At the ωB97M-V/SMD//B3LYP-D4 level, the second transition state in the aqueous oxidation of the Si-H bond of SiH3-H by H2O2 with NH3 (3 further explicit waters, etchant at 1 mol/L, its parts already together, multistep oxidation; at this point: H-O forms, Si-H breaks, O-O breaks and H transfer) shows a Si-H WBO (bond to leaving group) of 0.56, an IAO atomic charge at the Si centre of 0.77 e and a net atomic charge of the leaving H from IAO population analysis of -0.20 e.